Computed values

orthorhombic GaAlPSb (space group Pmc2<sub>1</sub>)
functional: N12-SX
calculated electronic band gap: 1.0 eV

tetragonal Pb<sub>2</sub>Mg<sub>2</sub>SSe<sub>3</sub> (space group P4mm), +1.5% biaxial strain in the (110) plane
functional: DFT-PBEsol
direction-averaged hole mass m<sub>h</sub> (harmonic mean): 0.273 mₑ
E<sub>strained</sub> − E<sub>unstrained</sub>: 4.145 meV atom⁻¹
⟨σ<sub>∥</sub>⟩ (tension positive): 1.874 GPa

monoclinic Li<sub>5</sub>AsO<sub>5</sub> (space group C2/m)
functional: MACE-MPA-0 (machine-learned potential)
formation energy per atom: -1.9 eV atom⁻¹

rhombohedral Au<sub>6</sub>Si (space group R-3)
functional: DFT (r2SCAN)
remark: doubtful: it includes the strain energy of another functional's geometry
formation energy per atom: 0.1 eV atom⁻¹